Calculations on gaseous SbS⁺ (singlet, cation of: antimony monosulfide) with ωB97X-D3(BJ) yield an antimony–sulfur distance of 2.108 Å.
With ωB97X-D3(BJ), we obtain for gaseous Sb(SH) (name: (sulfanyl)antimony) an antimony–sulfur distance of 2.388 Å.